First-principles data

According to transition-state theory on optB88-vdW//r2SCAN+rVV10, the reaction N-H* + HfI4 → N-HfI3* + HI at a full inhibitor layer of acetic acid (bound by AcOH + NH2* → C2H3O2* + NH3; 4.3 per nm²), less one molecule per cell, on a-Si₃N₄ slab terminated by NH₂ (4.3 nm⁻²) and NH (4.3 nm⁻²) (1.16 nm² cell, gas at 10 Pa) (remark: not checked against measurements; its edge-sharing tetrahedra may be unusually reactive; one patch of a glass that a learned potential made; the slab has a lower form; with estimated vibrations) has a log10 of the net rate per site in s⁻¹ at 150 °C, ignoring competing reactions of -6.0, a log10 of the net rate per site in s⁻¹ at 250 °C, ignoring competing reactions of -2.3 and a log10 of the net rate per site in s⁻¹ at 350 °C, ignoring competing reactions of -0.3.
According to transition-state theory on r2SCAN+rVV10, the reaction [C2H5O]* + Hf(OtBu)4 → OtBu* + [C2H5O]Hf(OtBu)3 (Hf(OtBu)4 = tetrakis(tert-butoxo)hafnium) at a full inhibitor layer of ethanol (bound by EtOH → C2H5O* + ½ H2; 6.7 per nm²), less one molecule per cell, on bare W(110) surface (1.48 nm² cell, gas at 10 Pa) (remark: not checked against measurements; from a constrained structure, not a true saddle; the final products' energy is unknown; the reference layer relaxed to a lower form; with estimated vibrations) has a log10 of the net rate per site in s⁻¹ at 150 °C, ignoring competing reactions of -53.6, a log10 of the net rate per site in s⁻¹ at 250 °C, ignoring competing reactions of -44.8 and a log10 of the net rate per site in s⁻¹ at 350 °C, ignoring competing reactions of -38.7.
According to transition-state theory on ωB97M-V//r2SCAN+rVV10, the reaction N-H* + SiMe3(NMe2) → N-SiMe3* + HNMe2 (SiMe3(NMe2) = (dimethylamino)trimethylsilane) on alpha-cristobalite SiO₂(101) with 4.9 surface NH₂ sites/nm² (1.63 nm² cell, gas at 10 Pa) (remark: r2SCAN+rVV10 missed its lab check on sticking probabilities; the slab has a lower form; the surface is metastable, as it has a lower form) has a log10 of the net rate per site in s⁻¹ at 150 °C, ignoring competing reactions of -11.6, a log10 of the net rate per site in s⁻¹ at 250 °C, ignoring competing reactions of -9.8, a log10 of the net rate per site in s⁻¹ at 350 °C, ignoring competing reactions of -8.7 and a log10 of the net rate per site in s⁻¹ at 450 °C, ignoring competing reactions of -7.8.
According to transition-state theory on r2SCAN+rVV10, the reaction Ru(EtCp)(dmpd) → C14H19Ru* + H* (by C-H scission; Ru(EtCp)(dmpd) = (2,4-dimethylpentadienyl)(ethylcyclopentadienyl)ruthenium) at a full inhibitor layer of butanethiol (bound by BuSH → C4H9S* + ½ H2; 5.7 per nm²) on bare Ru(0001) surface (1.57 nm² cell, gas at 10 Pa) (remark: not checked against measurements; a surface atom is drawn up, over an unknown barrier; from a constrained structure, not a true saddle; the final products' energy is unknown; with estimated vibrations) has a log10 of the net rate per site in s⁻¹ at 150 °C, ignoring competing reactions of -55.7, a log10 of the net rate per site in s⁻¹ at 250 °C, ignoring competing reactions of -45.3 and a log10 of the net rate per site in s⁻¹ at 350 °C, ignoring competing reactions of -38.2.
At the transition-state theory on ωB97M-V//r2SCAN+rVV10 level, the reaction O-H* + HfCl4 → O-HfCl3* + HCl at a full inhibitor layer of butylphosphonic acid (bound by BuPO3H2 + OH* → PC4H10O3* + H2O; 5.4 per nm²) on amorphous Al2O3 with 7.2 OH per nm² (1.11 nm² cell, gas at 10 Pa) (remark: not checked against measurements; from a constrained structure, not a true saddle; one patch of a glass that a learned potential made; the final products' energy is unknown; the reference layer relaxed to a lower form; the slab has a lower form; with estimated vibrations) shows a log10 of the net rate per site in s⁻¹ at 150 °C, ignoring competing reactions of -71.0, a log10 of the net rate per site in s⁻¹ at 250 °C, ignoring competing reactions of -57.4 and a log10 of the net rate per site in s⁻¹ at 350 °C, ignoring competing reactions of -48.2.
According to transition-state theory on optB88-vdW//r2SCAN+rVV10, the reaction Ru(EtCp)2 → Ru(EtCp)* + EtCp* (Ru(EtCp)2 = bis(ethylcyclopentadienyl)ruthenium) at a full inhibitor layer of aniline (bound by aniline → C6H6N* + ½ H2; 5.4 per nm²), less one molecule per cell, on bare Cu(111) surface (1.48 nm² cell, gas at 10 Pa) (remark: not checked against measurements; a surface atom is drawn up, over an unknown barrier; from a constrained structure, not a true saddle; the final products' energy is unknown; the top may be a constrained point on the way into the layer; with estimated vibrations) has a log10 of the net rate per site in s⁻¹ at 150 °C, ignoring competing reactions of -53.6, a log10 of the net rate per site in s⁻¹ at 250 °C, ignoring competing reactions of -43.4 and a log10 of the net rate per site in s⁻¹ at 350 °C, ignoring competing reactions of -36.5.
According to transition-state theory on rev-vdW-DF2//r2SCAN+rVV10, the reaction FC6H4NH2 → FC6H4NH2* (which only swaps a proton with the surface) on amorphous HfO₂ with 6.7 OH per 100 Å² of surface (1.19 nm² cell, gas at 10 Pa) (remark: this method missed its lab check on sticking probabilities; a lower path may exist; one patch of a glass that a learned potential made; other bonds change too; the product can fall back, so it assumes a further step that takes 1 s; the saddle may be that of another motion; the step only swaps a proton, and leaves the molecule whole) has a log10 of the net rate per site in s⁻¹ at 150 °C, ignoring competing reactions of -1.8, a log10 of the net rate per site in s⁻¹ at 250 °C, ignoring competing reactions of -3.7, a log10 of the net rate per site in s⁻¹ at 350 °C, ignoring competing reactions of -5.4 and a log10 of the net rate per site in s⁻¹ at 450 °C, ignoring competing reactions of -6.6.
At the transition-state theory on r2SCAN+rVV10 level, the reaction [C4H10O3P]* + Ru(PhEt)(Et-chd) → [C4H10O3P]Ru(PhEt)* + Et-chd (Ru(PhEt)(Et-chd) = (1-ethyl-1,4-cyclohexadiene)(ethylbenzene)ruthenium) at a full inhibitor layer of butylphosphonic acid (bound by BuPO3H2 → PC4H10O3* + ½ H2; 5.6 per nm²) on bare TiN(100) (1.78 nm² cell, gas at 10 Pa) (remark: not checked against measurements; from a constrained structure, not a true saddle; its electronic state is in doubt; the final products' energy is unknown; with estimated vibrations) shows a log10 of the net rate per site in s⁻¹ at 150 °C, ignoring competing reactions of -102.0, a log10 of the net rate per site in s⁻¹ at 250 °C, ignoring competing reactions of -82.8 and a log10 of the net rate per site in s⁻¹ at 350 °C, ignoring competing reactions of -69.7.